Calculated properties

We ran r2SCAN on Al3Au3Zr2Sc (Amm2) and found that its atomic volume is 18.5 Å3/atom.

We ran HSE06 on SnBi2SrO6 (R3) (-1.6% biaxial strain parallel to (10-10)) and found that its atomic volume is 16.8 Å3/atom.